wurtzite zinc(II) oxide, Ru incorporated on the Zn sublattice, charge +3, spin 1/2, about Cs symmetry, nucleus: Zn with 4 O at 1.96 to 2.08 Å, 3.42 Å from the atom with the most spin by r2SCAN on HSE06 geometries (remark: the isotropic part lacks core polarization) → ⁶⁷Zn Fermi contact parameter a 4.94 MHz, axial component (A∥ − A_iso)/2 of the ⁶⁷Zn hyperfine tensor 1.09 MHz
InGaZnO₄ (indium gallium zinc oxide) (P2/m), Ga vacancy paired with Hf incorporated on the In sublattice, Ga and Zn ordered in rows, charge -1, spin 1/2, on the In site with 6 O at a mean 2.19 Å, about C1 symmetry, nucleus: Zn with 4 O at 1.95 to 2.00 Å, 1.96 Å from the atom with the most spin, the lower in isotropic coupling's size of 2 such by DD-PBE0 on HSE06 geometries (remark: the isotropic part lacks core polarization) → ⁶⁷Zn Fermi contact parameter a -17.7 MHz, axial component (A∥ − A_iso)/2 of the ⁶⁷Zn hyperfine tensor -1.87 MHz
diamond cubic elemental silicon (Fd3̄m), H interstitial defect paired with substitutional Zn, charge 0, spin 1/2, about C1 symmetry, nucleus: Zn with 1 H at 1.75 Å and 3 Si at 2.33 to 2.39 Å, part of the defect, 2.39 Å from the atom with the most spin by HSE (remark: probably depends on the cell's size; the isotropic part lacks core polarization) → ⁶⁷Zn Fermi contact parameter a -25.5 MHz, axial component (A∥ − A_iso)/2 of the ⁶⁷Zn hyperfine tensor 11.1 MHz